DFT results

hydroxyl-terminated monoclinic-phase ZrO2(-111) carrying 4.5 bridging OH groups per nm², etch step *Zr + *OH + HF(g) + HF(g) → *Zr-F + HF(g) + H2O(g) (HF turning OH into H2O, with a second HF as the proton's relay), 1.33 nm² cell by r²SCAN+rVV10 → ZPE correction to the co-adsorption energy of the two molecules in the pre-reaction state 0.14 eV, ΔE_ZPE for the reaction, from isolated reactants to isolated products -0.01 eV
low-density amorphous InGaZnO4 (5.24 g/cm³) with one O atom replaced by Cl, at an O site originally bonded to Ga at 1.82 Å, Zn at 1.90 Å, In at 2.11 Å, Fermi level at the conduction band minimum, against ½Cl2 and ½O2 by r2SCAN (remark: a learned potential made the glass; not checked against measurements; one site in one model) → defect formation energy, q = +1 1.35 eV
exchange reaction SiH3N(CH3)2(g) + BCl3(g) → SiH2ClN(CH3)2(g) + BHCl2(g) by PBE0-D3(BJ)//ωB97X-D3(BJ) (remark: not checked against measurements) → activation enthalpy ΔH‡ at 298 K for the singlet pathway from isolated reactants 28.9 kJ/mol
wurtzite ZnO (space group P63mc), Ca on Zn's site, neutral, 1e20 defects/cm³ by PBEsol (partly with r²SCAN force constants) + T-matrix and Boltzmann transport (remark: the same calculation in r2SCAN missed its lab check) → 300 K lattice thermal conductivity k⊥c 37.7 W/mK, κL ∥ c at 300 K 38.1 W/mK
5-layer stack of MoS2 in AbA BcB CaC AbA CaC stacking, sites lettered from the bottom, anions in capitals by optB86b-vdW (remark: not checked against measurements) → valence band edge referenced to the upper vacuum level -5.487 eV, E_CBM − E_vac (top side) -4.541 eV
gaseous Ta(O)H, name: hydridooxotantalum by ωB97X-D3(BJ) (remark: a ground state's spin is unsure) → Hirshfeld charge on Ta 0.54 e, Hirshfeld charge on O -0.39 e, Hirshfeld charge on H -0.15 e, Hirshfeld spin density on Ta 1.98, Hirshfeld spin density on O -0.02, Hirshfeld spin density on H 0.04
a shorted capacitor of wurtzite Al0.67Sc0.33N (0001) on Pt(111) and under Al(111), 8 cation planes thick, ordered alloy with zigzag chains of the rarer cation, fcc Pt and fcc Al strained to fit the film, abrupt single-domain model, at the bottom electrode by PBEsol with a finer k-mesh on r²SCAN+rVV10 geometries (remark: the same calculation in r2SCAN+rVV10 missed its lab check; an electrode reconstructed; includes any change in the interface's bonding) → change in the interfacial barrier EC − EF on ferroelectric switching (P away from minus toward the electrode) -0.51 eV
Au substitutional at the Mo site of freestanding single-layer 2H-MoSe2 by HSE06 → equilibrium charge state at midgap 0.00 e, highest thermodynamically stable charge state 1 e, lowest thermodynamically stable charge state -1 e
clean W(110) surface, tetrakis(dimethylamido)molybdenum adsorbed on a full inhibitor layer of (dimethylamino)trimethylsilane (bound by SiMe3(NMe2) → SiC5H14N* + ½ H2; 2.0 per nm²), 1.48 nm² cell by transition-state theory on r²SCAN+rVV10 (remark: not checked against measurements; with estimated vibrations) → common logarithm of k_des in s⁻¹ for the molecularly adsorbed species leaving intact at 150 °C 12.9
gas-phase DEA reaction WClBr + e⁻ → WCl + Br⁻ by ωB97M-V//ωB97X-D3(BJ) (remark: not checked against measurements; a ground state's spin is unsure) → thermodynamic threshold (T = 0 K) 0.62 eV
H interstitial in amorphous In-Ga-Zn-O (In:Ga:Zn = 5:1:6), mean over sites by r2SCAN (remark: a learned potential made the glass; probably too shallow; leaves out levels buried in the valence band, so may be too shallow) → EKS − E_CBM for the occupied H level, q = -1 -0.78 eV
trigonal tantalum hemicarbide (space group P-3m1), point defect Si_i by RPBE on r²SCAN geometries (remark: not checked against measurements; it pushes an atom of C off its site) → heat of solution of Si from bulk silicon 3.74 eV
free-standing puckered SnS ML with Cl at one S site by HSE06 → equilibrium charge state at midgap 1 e, highest thermodynamically stable charge state 1 e, lowest thermodynamically stable charge state -1 e
aqueous cleavage of the Si-N bond of Si(SiH3)(NH2)2-NHSiH3 (a cluster model of silicon-rich nitride) by OH⁻, 3 further explicit waters, etchant at 1 mol/L, associative path by PBE0-D3(BJ)/SMD//B3LYP-D4 (remark: this method missed its lab check; the change with temperature is unreliable; ωB97M-V's Si-N barriers are far below those from measured etch rates) → log10 of the per-bond transition state theory rate in s⁻¹ at 80 °C in 1 M etchant 3.3
an adlayer of SiF on Si-terminated C54-TiSi2(111), 1.36 nm² cell by r²SCAN+rVV10//rev-vdW-DF2 (remark: not checked against measurements; the surface itself rearranges) → coverage-dependent average formation energy per adsorbate, θ = 11.7 nm⁻², relative to HF, SiH4 and H2 in the gas phase -1.29 eV
non-crystalline In-Ga oxide of metal composition In:Ga = 2:1, O atom (bonded to 2 In and 1 Ga; 2.34 Å from the defect) at interstitial H (charge +1; as a hydroxyl; nearest metals Ga at 2.4 Å, In at 2.7 Å, Ga at 2.8 Å, Ga at 3.0 Å and In at 3.2 Å) by r2SCAN (remark: such values missed their lab check; a learned potential made the glass) → electric quadrupole coupling constant C_Q of the O-17 nucleus 5.08 MHz, η (EFG) 0.55